Calculated properties

PET-OMAD-S (machine-learned potential) gives SrCaAg₂As₂ [P3̄m1, No. 164] a cell volume per atom of 22.8 Å3/atom.
DFT-PBEsol gives Co₂V₂Se₃S₃ [P1̄, No. 2] (2 + 2 superlattice) a calculated band gap of 0.00 eV.
DFT-r2SCAN gives Ti₂Mn [I4/mmm, No. 139] an electronic DOS in a window of about ±0.4 eV centered on the Fermi energy of 1.199 states/eV per atom.
PBE0@PBE predicts that Cd₃Zn₃SeSTe₄ [P1, No. 1] (2 + 2 superlattice) (remark: doubtful: differences from other cells or methods may come from unequal k-meshes, smearings or other settings) has a calculated band gap of 1.86 eV.
HSE06+D3 gives a 2D sheet of SrH₂S₂ (two layers, turned 180°, H over H) a calculated band gap of 4.79 eV.
DFT-r2SCAN predicts that Cu₃In [I4/mmm, No. 139] has a cell volume per atom of 13.8 Å3/atom.
mBJ predicts that NaLiB₂C₂ [P3̄m1, No. 164] (1 + 1 superlattice) has an electron band mass of 0.57 m0.
DFT-PBEsol predicts that Sr₂CaIn₂Sb₄ [C2/m, No. 12] has a cell volume per atom of 31.0 Å3/atom.
DFT-PBEsol predicts that YLuTa₂N₄ [P3̄m1, No. 164] (3 + 3 superlattice) has a calculated band gap of 0.00 eV.
DFT-PBEsol gives Rb₂ZrI₃Br₃ [R3̄m, No. 166] (2 + 2 superlattice) (remark: doubtful) a hole eff. mass (directional harmonic avg.) of 0.743 m0.
DFT (LDA) predicts that TiSnS₄ [C2/m, No. 12] has an electronic DOS in a window of about ±0.4 eV centered on the Fermi energy of 0.262 states/eV per atom.
DFT-PBEsol predicts that CeGdNiZn3 [Pmm2] (1 + 1 superlattice) has an electronic DOS in a window of about ±0.4 eV centered on the Fermi energy of 1.592 states/eV per atom, a spin polarization near the Fermi level of -2.40 % and a largest local spin magnetic moment μ_spin of 6.818 μB.